Computed values

| Crystal | Functional | ΔE vs. initial structure [eV] |
|---|---|---|
| Si: the Si(001) surface with 1 O, 1 Si and 1 H added, structure f5dd26 | PBEsol | 1.23 |